Simulation summary

According to HSE06-D3(BJ)//r²SCAN+rVV10, the reaction HfCl4 → HfCl3* + Cl* (opening one of the surface's Si-O bonds) on SiO₂ (amorphous, Si-CH₃ surface density 4.1/nm²) (supercell area of 1.45 nm²) (remark: r2SCAN+rVV10 missed its lab check on barriers; an unconfirmed saddle; may include the release of crowding strain; one patch of a glass that a learned potential made; the slab may have a lower form) has an activation energy Ea referenced to the adsorbed state of 1.93 eV and a ΔE‡ relative to the separated reactants of 0.88 eV.
At the ωB97M-V//r²SCAN+rVV10 level, the reaction O-H* + Ti(OiPr)4 → O-Ti(OiPr)3* + iPrOH (first ligand exchange) on hydroxylated anatase TiO₂(001) surface with a terminal OH density of 4.7 nm⁻² (surface supercell of 1.28 nm²) (remark: r2SCAN+rVV10 missed its lab check on barriers; a barrierless path may exist; a lower path may exist) shows an Ea (relative to the adsorbed state) of 0.19 eV, a ΔETS with reactants at infinite separation as reference of -1.35 eV, a reverse barrier from the adsorbed products of 0.12 eV and an overall energy barrier including desorption (largest rise from any state to a later one) of 0.97 eV.